Simulation summary

We ran DFT-r2SCAN on CuGa₄As₃S₂ in I4̄m2 and found that its hydrogenic donor ionization energy E_D is 6.4 meV, its hydrogenic donor radius is 87.3 Å and its effective static dielectric constant seen by a point charge is 13.0.
When Bi₂Zn₃S₆ in I4̄3m is calculated with DFT-HSE06, the calculated E_g is 3.27 eV.
When Zn on Al's site in Al2Te2S in Imm2 is calculated with r2SCAN+rVV10, against HSE06's band edges, the Zn acceptor binding energy measured from the VBM is 0.70 eV and the energy separation between the deepest defect level and the nearest band edge is 0.70 eV.
When PbTi2Si2O(PO4)6 in R-3 is calculated with r2SCAN+U+rVV10, the calculated direct band gap is 3.19 eV and the bandgap calculated with spin–orbit coupling (SOC) is 3.19 eV.
We ran DFT-r2SCAN on Zr₅Ge₂ in C2/c and found that its theoretical density is 6.76 g cm⁻³, its formation energy ΔE_cp relative to the most competing phases is 107 meV per atom, its atomisation energy per atom is 5.76 eV/atom and its density of states at the Fermi level is 0.74 per eV per atom.
We ran r2SCAN+rVV10 on SrBiTiO₃F₃ in Pc and found that its magnetic moment is 0.00 μB/atom.
We ran DFT-r2SCAN on Li3U3Sb4 in I-43d (remark: without spin-orbit coupling) and found that its calculated E_g is 0.06 eV.
We ran r2SCAN+rVV10 on a CuBe₂AlTe₄(100) slab in Pmn2₁ and found that its E_surf is 0.50 J m-2.